[r2SCAN+D4] ordered Mg0.25Cd0.25Zn0.5O (space group P2/m, #10), substitutional Al on the Cd site, 1 out of 4: theoretical largest eigenvalue gap in the neighborhood of the Fermi level = 1.394 eV, theoretical E_LUMO − E_HOMO = 0.000 eV
[HSE12] ZrPd5Ag2 (space group I4/mmm, #139), (100)-oriented surface, thickness t = 4.0 Å: theoretical E_gap = 0.00 eV
[MACE-MPA-0 (machine-learned potential)] BaS6 (space group C2/c): atomic volume = 29.3 Å³/atom
[r²SCAN] Au4InPbSb2 (space group Fmmm, #69): theoretical E_gap = 0.00 eV
[SCAN+rVV10] Ca2SnO4 (space group Pbam, #55), substitutional P on the Sn site, 1 out of 4: theoretical largest eigenvalue gap in the neighborhood of the Fermi level = 2.409 eV, theoretical E_LUMO − E_HOMO = 0.000 eV [observed: undoped Ca2SnO4 (Pbam): band gap = 5.05 eV]
[HSE06] CaZn3Al (space group I4mm, #107), (100)-oriented surface, thickness t = 8.3 Å (remark: doubtful: it includes the strain energy of another functional's geometry): surface energy σ = 0.96 J m⁻²
[MACE-MPA-0 (machine-learned potential)] Ba2Ir2SO3 (space group Pm, #6): atomic volume = 19.4 Å³/atom
[rVV10] PdSnSe4 (space group P2/m): formation enthalpy = -0.29 eV atom⁻¹
[r²SCAN] SrYNi2Ge4 (space group C2, #5), substitutional Ba on the Sr site, 1 out of 4: electronic density of states near the Fermi level (within about 0.4 eV) = 0.405 states/eV per atom
[HSEsol] Hf4Se (space group I-42d, #122), (100)-oriented surface, thickness t = 16.5 Å: electronic density of states near the Fermi level (within about 0.2 eV) = 0.405 states/eV per atom
[PBEsol] Ca2Ir2Ga (space group Immm, #71), (100)-oriented surface, thickness t = 8.0 Å: surface energy σ = 1.33 J m⁻²
[HSE06] YNiAl2 (space group Cmcm): formation enthalpy = -0.72 eV atom⁻¹